Formula & Space group & Case & Theory & Remark & Result \\
\hline
Zr2Lu2O7 (010) & C2/m & film 9.2 angstroms in thickness & SevenNet-l3i5+D3(BJ) (machine-learned potential) & - & surface energy per unit area 1.40 J/m2 \\
SnCa2Se4 (010) & Pbam & film 11.7 angstroms in thickness & PBEsol+D3 & - & EA 4.51 eV \\
Mo2NbN3 & P6322 & - & HSE06 & - & calculated bandgap 0.00 eV \\
Sb2SeTe2 & C2/m & - & SCAN+rVV10 & doubtful: it includes the strain energy of another functional's geometry & ΔEf -0.14 eV per atom \\
Al3Ru2 & Fmmm & - & PBEsol & - & mean density of states in a window of roughly ±0.4 eV centred on EF 0.366 states/eV per atom \\
Mg2SrI6 & - & substitutional Cl impurity at the I site (ClI) (next to 2 Mg and 1 Sr) in a sheet, substituted fraction x = 1/18 & SCAN & - & EA 2.71 eV \\
FeMn3C4 & Pmm2 & - & LDA & - & net magnetic moment μ 0.48 μB/atom \\
Ga2Y8InMg5 & Cmmm & small pair separation & r2SCAN & - & shortest In–In distance 3.746 Å \\
Li3SrNb4O12 & Im-3 & neutral Li vacancy, 40-atom cell, from the pure elements & SevenNet-0 (machine-learned potential) & - & defect formation enthalpy ΔHf 1.83 eV \\
InAuMg & P-62m & neutral Au vacancy (VAu) (next to 3 In and 6 Mg), periodic cell with 27 atoms & optB88-vdW & - & mean density of states in a window of roughly ±0.4 eV centred on EF 0.322 states/eV per atom \\
Ni2YLaGe4 & C2 & substitutional Sb impurity at the Ge site (SbGe) (site 1 of 4), substituted fraction x = 1/16 & HSE06 & - & mean density of states in a window of roughly ±0.4 eV centred on EF 0.320 states/eV per atom \\
PdCr2Te6 & P-31m & - & rVV10 & - & min. optical phonon freq. at Γ (imag. as negative) 57.29 cm-1 \\
MgZnO2 & P3m1 & Ag substituting for Mg (site 2 of 3), 1 in 9 & r2SCAN & - & total magnetization of the cell 1 μ_B; maximum site-projected spin moment 0.380 μ_B \\
CoPtNi6 & P-6m2 & neutral H interstitial, 24-atom cell, from the pure elements & rev-vdW-DF2 & doubtful: it includes the strain energy of another functional's geometry & defect formation enthalpy ΔHf 0.11 eV \\
Ti3Fe2Ru4Si3 & Imm2 & - & r2SCAN & - & mean Ru–neighbor distance (8 nearest neighbors) 2.549 Å \\
RhTa8 & I4/mmm & - & HSE06 & - & mean density of states in a window of roughly ±0.2 eV centred on EF 0.706 states/eV per atom \\
Si3Te4 & C2/m & - & LDA & - & mean atomic volume 25.4 Å³/atom \\
ZnPd2Fe (110) & P4/mmm & film 7.8 angstroms in thickness & r2SCAN & doubtful: it includes the strain energy of another functional's geometry & surface energy per unit area 1.65 J/m2 \\
Au5Cu4 & I4/mmm & (001) surface, 5.5 Å film & PBEsol & - & surface energy per unit area 1.44 J/m2 \\
Ni4Co2Zr & - & (101)-oriented film, ≈11-Å-thick layer with the outermost Ni substituted by Pd, indices in the ordered crystal's lattice basis & HSE06 & - & calculated bandgap 0.00 eV \\
V2SrO5 & Pmmn & substitutional Cr impurity at the vanadium site (Cr_V), substituted fraction x = 1/8 & HSE06 & - & calculated largest energy gap near the Fermi level 2.682 eV; calculated HOMO-LUMO gap 2.682 eV; total magnetization of the cell 1 μ_B; maximum site-projected spin moment 1.644 μ_B \\
AgInZrTe3 & P-1 & S substituting for Te (3-fold site), 1 in 18 & HSE06 & - & calculated HOMO-LUMO gap 0.138 eV \\
LaAu2Ge2 & P4/nmm & neutral Au vacancy (4-fold site), 30-atom cell & r2SCAN+SOC & - & mean density of states in a window of roughly ±0.4 eV centred on EF 0.371 states/eV per atom \\
Ag3SiTe4 & Pmn21 & - & MACE-MPA-0 (machine-learned potential) & - & bulk modulus K 34 GPa \\